First-principles data

| crystal | space group | method | work function Φ [eV] |
|---|---|---|---|
| LiMg3IrPtGa2(0001) | P-3m1, no. 164 | r2SCAN+rVV10 | 2.93 |